{"formula": "vacuum-separated Hf0.5Zr0.5O2 (101) slab containing 6 cation planes and constructed from the tetragonal structure (space group P42/nmc)", "case": "indexed on a 3.6 × 3.6 × 5.2 Å cell, Hf/Zr in alternating planes, bare, 2 Sm_Hf + 1 V_O per 45 Å² cell, dopants in the middle layers", "xc": "one-shot HSE06 on r²SCAN+rVV10 orbitals and geometries", "remark": "not checked against measurements; the doped film is only metastable; includes a rearrangement of a face", "Sm substitution energy, bixbyite-structure Sm2O3 consumed and monoclinic HfO2 produced [eV per Sm]": -0.226}